* PtCoGe, (010)-oriented slab, ca. 9 Å thick, in the ordered crystal's own setting: GGA-PBEsol work function φ 5.02 eV
* VWMoMn [F-43m], neutral Mo vacancy, 32-atom cell, from the pure elements: GGA-PBEsol (remark: doubtful: the cells may be in different spin or electronic states, so their differences needn't come from the stated change) defect formation enthalpy ΔHf 2.20 eV
* GaSF [P3m1], sheet, 1 layer: rVV10 formation enthalpy -1.41 eV/atom
* Ba6SbAsCl2Br4 [I4/mmm]: PET-MAD-S 1.6 (machine-learned potential) polycrystalline shear modulus in the Voigt-Reuss-Hill approximation 14.51 GPa, Young's modulus E in the Hill approximation 36.48 GPa, highest Γ-point phonon frequency of the simulation cell 139.8 cm-1, E_mix (ref. Ba3AsClBr2 and Ba3SbClBr2, both P4/mmm) -2.027 meV per atom, polycrystalline Poisson's ratio ν (Hill average) 0.257, longitudinal acoustic velocity (polycrystalline average) 3.330 km/s
* NiCu3 [I4/mmm], neutral Cu_{Ni} center, Cu-rich case, periodic cell with 32 atoms: r²SCAN defect formation enthalpy ΔHf -0.04 eV
* YZrTiNi9 [R3m]: GGA-PBEsol near-Fermi-level density of states (DOS, window half-width ≈ 0.4 eV) 1.075 states/eV per atom, polycrystalline shear modulus in the Voigt-Reuss-Hill approximation 76.90 GPa, Young's modulus E in the Hill approximation 202.7 GPa, highest Γ-point phonon frequency of the simulation cell 373.1 cm-1, E_mix (ref. YZr2Ni9 and YTi2Ni9, both R-3m) -1.194 meV per atom, polycrystalline Poisson's ratio ν (Hill average) 0.318
* CsMg2Cd2As3 [P-4m2], K_{Cs} center, 1 of 4 replaced: r²SCAN lattice parameter a 4.485 Å, unit-cell edge length c 10.80 Å, average of the 20 shortest interatomic distances from the doping site 4.171 Å, per-atom volume change ΔV/V0 -1.221 %
* TiCoNiCu(110) surface [P4mm], 6.3-Å-thick slab: mBEEF (remark: doubtful: it includes the strain energy of another functional's geometry) specific surface energy 1.97 J m⁻²
* In5S7 [C2/m], neutral Vac_{S} center (site 1 of 4), S-rich case, periodic cell with 36 atoms: SOGGA (remark: doubtful: it includes the strain energy of another functional's geometry) defect formation enthalpy ΔHf 2.04 eV
* As2S5 [Fdd2], Se substituting for S (next to 2 As), 1 in 30: MS-PBEl calculated largest energy gap near the Fermi level 2.518 eV, calculated gap between the highest occupied and lowest unoccupied levels 2.518 eV; vs lab value: undoped As2S5 (amorphous): optical gap = 2.2 eV (optical absorption edge)
* Cs4RuO4 [I4/m], (100) surface, 17.0 Å film: HSE (remark: not the ground state) largest on-site spin moment 1.172 Bohr magnetons
* ordered HfS1.5Se0.5 [Pm], two-dimensional structure, number of layers: 2: GW (G₀W₀@r2SCAN) calculated lowest direct bandgap 2.136 eV
* PbSe2(100) surface [I4/mcm], 12.8-Å-thick slab: HISS+SOC calculated VBM–CBM gap 0.44 eV
* Sc4Rh2CoNi [C2/m]: BEEF-vdW calculated VBM–CBM gap 0.00 eV
* K2PbSeTe [P-1], Au_{Pb} center, 1 of 6 replaced: DFT-LDA (remark: doubtful: it includes the strain energy of another functional's geometry) substitution energy E_sub 1.08 eV
* Sr2ScPd7P3 [I-4m2], neutral P vacancy (5-fold site), 26-atom cell: r²SCAN average outward relaxation of the first-neighbor shell around the defect 0.065 Å, largest displacement magnitude among host-lattice atoms 0.383 Å